First-principles data

compound & space group & method & result \\
\hline
intermetallic CaRhBe & No. 62 & PBE & volume 17.4 Å³/atom \\
intermetallic HfRuBe$_{2}$ & No. 225 & the learned potential PET-MAD, at its own relaxed structure and not DFT's & volume by a learned potential 12.49 Å³ per atom; formation energy by a learned potential -0.248 eV per atom; energy above rivals by a learned potential 282 meV per atom \\
potassium titanium fluoride (KTiF$_{4}$) & No. 123 & r²SCAN+U & largest atomic moment 0.70 μB; magnetisation 0.00 T; lead of parallel spins over the best other order -26 meV per magnetic atom \\
Cs$_{4}$TeCl$_{2}$ & No. 123 & r²SCAN+rVV10 & density 3.94 g/cm³; energy above competing phases 46 meV/atom; cohesive energy 3.01 eV/atom \\